Simulation summary

Formula; Symmetry; Functional; Remark; Result
CaHf2Ir3; No. 123; r²SCAN, for its lowest face; -; "surface energy 1.14 J/m^2; WF 1.90 eV"
Cr7RuN16; No. 187; r²SCAN; the magnetic order is undecided; magnetic moment per atom 0.03 μB/atom